Simulation summary

We ran SevenNet-l3i5 (machine-learned potential) on nickel cobalt boride (NiCoB2) [Pmn21] and found that its softest optical mode frequency at q = 0 (negative if unstable) is 138.4 1/cm. We ran PBEsol on HfGeSi2O8 [I-4m2] and found that its softest optical mode frequency at q = 0 (negative if unstable) is -68.57 1/cm. We ran PET-OMAD-S (machine-learned potential) on InLiO [P4/mmm] and found that its softest optical mode frequency at q = 0 (negative if unstable) is 139.4 1/cm. We ran bond-order (force field) on Cd2SeTe [P3m1] (under biaxial strain of +3% in the (0001) plane, other dimensions fixed) and found that its softest optical mode frequency at q = 0 (negative if unstable) is 56.40 1/cm. When intermetallic Sc4IrCuZn2 [R-3m] is calculated with PET-MAD-S 1.6 (machine-learned potential), the softest optical mode frequency at q = 0 (negative if unstable) is 75.79 1/cm. We ran PET-OMAD-S (machine-learned potential) on Ga4P3Sb [R3m] and found that its softest optical mode frequency at q = 0 (negative if unstable) is 45.43 1/cm. We ran PBE on L10 NiCu [P4/mmm] (+3% (100) biaxial strain) and found that its softest optical mode frequency at q = 0 (negative if unstable) is 168.5 1/cm. We ran PBEsol on SiO2 (silica) [C2/c] (ε = -4.5% along [010], all other strain components zero) and found that its softest optical mode frequency at q = 0 (negative if unstable) is 74.93 1/cm, its relative permittivity εr (electronic contribution, averaged over directions) is 2.292 and its n∞ (orientational average) is 1.514. When unstrained SiO2 (amorphous) is measured, the electronic permittivity is 2.15 (high-frequency dielectric constant). When unstrained SiO2 (amorphous, silica glass) is measured, the refractive index is 1.459 (fibre). We ran PBE on wurtzite boron nitride (-3% (0001) biaxial strain) and found that its softest optical mode frequency at q = 0 (negative if unstable) is 476.2 1/cm and its relative permittivity εr (electronic contribution, averaged over directions) is 4.598. When unstrained BN (cubic, F-43m) is measured, the electronic permittivity is 4.5 (300 K). When Y2PF3 [Cmmm] is calculated with r²SCAN (remark: doubtful: two programs disagree under PBEsol), the softest optical mode frequency at q = 0 (negative if unstable) is -42.31 1/cm. When tungsten ruthenium iridium oxide (WRuIr2O8) [Cmmm] is calculated with PBE, the softest optical mode frequency at q = 0 (negative if unstable) is -85.31 1/cm. We ran PBEsol on InGaPAs [R3m] (-0.75% uniaxial strain along [0001]) and found that its softest optical mode frequency at q = 0 (negative if unstable) is 53.42 1/cm.